| crystal | symmetry | theory | formation energy from the elements [eV per atom] |
|---|---|---|---|
| niobium palladium carbide Nb3PdC | Cmcm, no. 63 | r²SCAN | -0.40 |
| barium chromium nitride Ba8Cr3N8 | C2/m, no. 12 | r²SCAN | -0.84 |
| Co2Ge3O8 | C2/m, no. 12 | r2SCAN+U | -1.70 |
| K2OsCl4F2 | I4/mmm | r2SCAN+rVV10 | -1.83 |
| KTl2PO4 | Pmn21 | r2SCAN+rVV10 | -1.89 |
| Sc2MgIn | Pmmm | r²SCAN | -0.32 |
| Hf-Mn-Rh compound Hf3Mn2Rh | P4/mmm, no. 123 | r²SCAN | -0.34 |
| Ta-V-Pd compound Ta6VPd | I4/mmm, no. 139 | r²SCAN | -0.06 |
| La-Mg-Sn compound La5MgSn3 | P63/mcm, no. 193 | r²SCAN | -0.72 |
| BaYCuTe2Se | Cmcm | r2SCAN+rVV10 | -1.61 |
| platinum zirconium oxide Pt2ZrO6 | P-31m, no. 162 | r²SCAN | -1.60 |
| Mn-Ta-Ga compound Mn2TaGa | Fm-3m, no. 225 | r²SCAN | -0.15 |
| C9H10CuN6O | P-1 | r2SCAN+rVV10 | -0.01 |
| BiGaTe | Pm | r2SCAN+rVV10 | -0.23 |
| sodium neptunium tin sulfide Na2NpSnS4 | P2/m, no. 10 | r²SCAN | -1.40 |
| potassium silver plutonium chloride KAgPuCl5 | C2/c, no. 15 | r2SCAN+rVV10 | -1.94 |
| Hf-Pt-Zn compound Hf6PtZn5 | Immm, no. 71 | r²SCAN | -0.34 |
| silver niobium vanadium sulfide Ag2NbVS4 | P-6m2, no. 187 | r²SCAN | -0.88 |
| Ba2Zn4Al3Sn | P-4m2 | r²SCAN | -0.29 |
| V2Ru5As | Pbam | r²SCAN | -0.29 |
| francium chloride FrCl8 | C2/m, no. 12 | r2SCAN+rVV10 | -0.63 |
| indium gallium chromium selenide InGa2CrSe6 | C2/c, no. 15 | r²SCAN | -0.67 |
| rubidium potassium gallium iodide RbK2GaI4 | P2/m, no. 10 | r2SCAN+rVV10 | -1.32 |
| Y2Ir2Sn | C2/c | r²SCAN | -0.91 |
| Sr2Rh2ZnGa | Ibam | r²SCAN | -0.47 |
| Tl2PuBr2Cl4 | C2/m, no. 12 | r2SCAN+U | -1.59 |
| ordered Hf0.8Ti0.2Zn | P4/mmm, no. 123 | r²SCAN | -0.23 |
| potassium gold silicide KAu3Si2 | C2/m, no. 12 | r²SCAN | -0.26 |
| Sc3SiC | Cmcm, no. 63 | r²SCAN | -0.73 |
| magnesium chromium fluoride MgCrF5 | P212121, no. 19 | r2SCAN+U | -3.35 |
| Mg-Ir-Al compound MgIr2Al2 | P4/mbm, no. 127 | r²SCAN | -0.81 |
| Sc-Pd-Ag compound ScPd6Ag | P4/mmm, no. 123 | r²SCAN | -0.45 |